Calculated properties

| Formula | Symmetry | Case | Functional | Remark | Result |
|---|---|---|---|---|---|
| Hf2SnSSe5 | Cm | - | PET-OMat-S+D3(BJ) (machine-learned potential) | - | atomic volume 25 Å^3/atom |
| Ag5Li | Pmmm | cell parameters taken from Ag5Cu | GAM | - | mean density of states in a window of roughly ±0.2 eV centred on E_F 0.294 states/eV per atom |
| VPd2 | Immm | -0.8% strain applied along the [001] axis | r²SCAN | - | first-shell V bond distance (max.) 2.763 angstrom; mean transverse normal strain 0.271 % |
| Ti3Au2Ga | P4/mmm | on the lattice of Ti3Pt2Ga | GGA-PBEsol | - | intrinsic resistivity at 300 K 20 micro-ohm cm |
| Hf2Ni2Sn | Cmmm | - | GGA-PBEsol | without LO-TO splitting | highest phonon wavenumber at q = 0 (without LO–TO splitting) 265 cm⁻¹ |
| Zr4CN3 | Pmmm | - | r²SCAN | - | atomic volume 12 Å^3/atom |
| AlGa4N5 | I4/m | - | PET-OMAD-S+D3(BJ) (machine-learned potential) | - | elastic stiffness coefficient c44 229.2 GPa; isotropic Poisson ratio (VRH) 0.225; aggregate compressional wave velocity V_P 8.233 km/s; polycrystalline transverse sound velocity 4.903 km/s; Debye temperature Θ_D from the average sound velocity 776.5 K |
| LiYSSe | R3m | - | GGA-PBEsol | - | atomic volume 21 Å^3/atom |
| MoSi2C3 | Imm2 | - | HSE | - | wavenumber of the lowest-lying optical phonon at the Brillouin zone centre (negative if imaginary) 192.2 cm⁻¹ |
| SrLa2Se2F4 | I4/mmm | cell parameters taken from SrLa2S2F4 | GGA-PBEsol | - | wavenumber of the lowest-lying optical phonon at the Brillouin zone centre (negative if imaginary) 69.39 cm⁻¹ |
| Be4CdS5 | I-4m2 | - | r²SCAN | doubtful | hole effective mass (harmonic mean over directions) 0.657 mₑ |
| IrGe | P213 | - | LDA | - | mean density of states in a window of roughly ±0.2 eV centred on E_F 0.174 states/eV per atom |
| In2GaAl3P6 | P31m | - | GGA-PBEsol | - | electron effective mass m* 0.32 mₑ |
| RuAsP | Pmn21 | - | GGA-PBEsol | - | electron effective mass m* 0.68 mₑ |
| Na2SnZrS4 | P2/m | - | r²SCAN | - | E_form -1.4 eV atom⁻¹ |
| SrMgTe2 | R-3m | - | r²SCAN | - | electron effective mass m* 0.38 mₑ |
| Ir2CoNiCu2Al6 | I4mm | - | HSE | - | atomic volume 13 Å^3/atom |
| 1:2 ordered perovskite barium calcium tantalate | - | +4.5% shear, axes [1-100] and [11-20] | r2SCAN+SOC | - | calculated band gap 3.7 eV |
| MgCdSeS | Pmm2 | -2.25% biaxial strain in the (001) plane, other dimensions held | PET-OMAD-S (machine-learned potential) | without LO-TO splitting | highest phonon wavenumber at q = 0 (without LO–TO splitting) 284 cm⁻¹ |
| TiMo3N4 | P-3m1 | - | HSE | - | elastic stiffness coefficient c44 244.0 GPa; isotropic Poisson ratio (VRH) 0.244; aggregate compressional wave velocity V_P 8.985 km/s; polycrystalline transverse sound velocity 5.229 km/s; Debye temperature Θ_D from the average sound velocity 810.4 K |
| Cu2CdSnS2Te2 | Fmm2 | at 0.5 GPa | HSE | - | calculated lowest direct bandgap 0.570 eV |
| InGe2 | C2/m | - | vdW-DF-cx | - | mean density of states in a window of roughly ±0.2 eV centred on E_F 0.450 states/eV per atom; Fermi-surface average of v_F 11.51 10⁵ m/s |
| Na3YO3 | Pm-3m | - | r2SCAN0 | - | calculated lowest direct bandgap 4.111 eV |
| Mg4ZnS2TeSe2 | Cm | - | GGA-PBEsol | - | atomic volume 25 Å^3/atom |
| YNi4Ge | Cmmm | - | HISS | - | mean density of states in a window of roughly ±0.2 eV centred on E_F 0.402 states/eV per atom |
| MgY2F8 | C2/m | uniaxial strain ∥ [010]: +3%, transverse dimensions constant | MGGAC | - | calculated lowest direct bandgap 8.464 eV |
| chalcopyrite lithium indium ditelluride | I-42d | ε_biax = +0.8% in the (110) plane | PBEsol+D3(BJ) | - | energy difference ΔE with respect to the unstrained lattice 0.456 meV per atom; average in-plane stress (tensile positive) 0.376 GPa |
| HgTl2PbBr4 | C2/m | ε_biax = -2.25% in the (010) plane | SOGGA | - | calculated band gap 1.8 eV |
| MgSnPBi | I212121 | - | GGA-PBEsol | without LO-TO splitting | highest phonon wavenumber at q = 0 (without LO–TO splitting) 340 cm⁻¹ |
| Zr2CoAs4 | P-4m2 | - | PET-OMat-S (machine-learned potential) | without LO-TO splitting | highest phonon wavenumber at q = 0 (without LO–TO splitting) 316 cm⁻¹ |
| Na2CdSiS2Se2 | Fmm2 | - | LDA | - | electron effective mass m* 0.21 mₑ |
| MgZn4S3Se2 | R3m | - | GGA-PBEsol | - | lattice parameter a 3.904 angstrom; c 47.97 angstrom; ρ 4.247 g/cc; average nearest-neighbor distance 2.367 angstrom; smallest first-neighbour distance of magnesium 2.410 angstrom; first-shell Mg bond distance (max.) 2.454 angstrom |